Calculated properties

formula  system  method  remark  result
SiHI adsorbate on a Mo/Si-terminated (110) slab of tetragonal MoSi2  -  rev-vdW-DF2  some starts fell apart, so it may be short-lived  sum of net atomic Bader charges over the adsorbate -0.28 e; ΔΦ upon adsorption (1 adsorbate per 1.25 nm²) 0.15 eV; top harmonic vibrational frequency of the adsorbed species 2048 cm^-1
bare (111)-oriented copper surface  Si atom (in Cl3Si; bonded to 3 Cl, and to Cu of the surface) of reacted SiCl4 (split into Cl3Si (on Cu) and Cl (on Cu)), at a coverage of 1.14/nm²  PBEsol ΔSCF on r2SCAN+rVV10 geometries  not checked against measurements; other products may be lower  silicon 2p3/2 core-electron binding energy shift (ΔCEBE) from Si bonded to 4 Cl in gaseous SiCl4, after addition of the work function of the surface without adsorbate -3.66 eV